Simulation summary

Within r2SCAN + transition-state theory, H interstitial in 3:1:2 (In:Al:Zn) amorphous In-Al-Zn oxide (average of all samples) (remark: a learned potential made the glass; the activation energy is too high, to judge by measurements on In-Ga-Zn oxides) is found to have a lg(D / cm² s⁻¹) at 100 °C for q = +1 of -18.5, a lg(D / cm² s⁻¹) at 200 °C for q = +1 of -15.0, a lg(D / cm² s⁻¹) at 300 °C for q = +1 of -12.6 and a lg(D / cm² s⁻¹) at 400 °C for q = +1 of -11.0.
Within HSE06 (relaxed in HSE06) + transition-state theory with r2SCAN prefactors, H_i in low-density a-InGaZnO₄ (ρ = 5.24 g/cm³) (average of all samples) (remark: a learned potential made the glass; the activation energy is too high, to judge by measurements) is found to have a log₁₀ D_eff (cm² s⁻¹) at 100 °C, accounting for trapping in charge state -1, with the Fermi level at the conduction-band minimum of -17.9, a log₁₀ D_eff (cm² s⁻¹) at 200 °C, accounting for trapping in charge state -1, with the Fermi level at the conduction-band minimum of -14.5, a log₁₀ D_eff (cm² s⁻¹) at 300 °C, accounting for trapping in charge state -1, with the Fermi level at the conduction-band minimum of -12.4 and a log₁₀ D_eff (cm² s⁻¹) at 400 °C, accounting for trapping in charge state -1, with the Fermi level at the conduction-band minimum of -10.8.
interstitial H in amorphous In-W-Zn oxide (In:W:Zn = 3:1:2) (155-atom sample no. 1) was studied in r2SCAN + transition-state theory (remark: a learned potential made the glass; the activation energy is too high, to judge by measurements on In-Ga-Zn oxides), where its lg(D / cm² s⁻¹) at 100 °C for q = +1 equals -15.8, its lg(D / cm² s⁻¹) at 200 °C for q = +1 equals -12.9, its lg(D / cm² s⁻¹) at 300 °C for q = +1 equals -11.0 and its lg(D / cm² s⁻¹) at 400 °C for q = +1 equals -9.7.
Within HSE06 (relaxed in HSE06) + transition-state theory with r2SCAN prefactors, interstitial H in amorphous In-Sn oxide (In:Sn = 5:1) (155-atom sample no. 1) (remark: a learned potential made the glass; the activation energy is too high, to judge by measurements on In-Ga-Zn oxides) is found to have a lg(D / cm² s⁻¹) at 100 °C for q = +1 of -19.4, a lg(D / cm² s⁻¹) at 200 °C for q = +1 of -15.8, a lg(D / cm² s⁻¹) at 300 °C for q = +1 of -13.4 and a lg(D / cm² s⁻¹) at 400 °C for q = +1 of -11.7.